Calculated properties

When an Au_Ni center in NiZnSb (space group #216) (1 in 8) is calculated with PBE, the electronic density of states near the Fermi level (within about 0.4 eV) is 0.340 states/eV per atom. When a neutral Sr vacancy in SrAlSi (space group P-6m2) (24-atom cell, from the pure elements) is calculated with MS2 (remark: doubtful: it includes the strain energy of another functional's geometry), the defect formation energy is 2.59 eV. When TaFeBi (space group #216) is calculated with rSCAN, the electron effective mass is 0.38 m₀. When the zinc blende Si0.5Ge0.5 (110) surface (7.9 Å film, hydrogen-capped) is calculated with revTPSS, the E_vac − E_CBM is 3.44 eV.